crystal & symmetry & system & theory & result \\
\hline
K2Sn2CS & P3m1 & sheared by +6.75% between the [1-100] and [0001] axes & PET-MAD-S 1.6 (machine-learned potential) & total energy per atom referenced to zero strain 2.969 meV/atom; stress in shear 0.345 GPa \\
ordered Hf0.5Zr0.5Cl4 & P-1 & -1.2% equibiaxial strain in (100) & PBE+D3(BJ) & total energy per atom referenced to zero strain 0.546 meV/atom; avg. in-plane stress (+ = tension) -0.189 GPa \\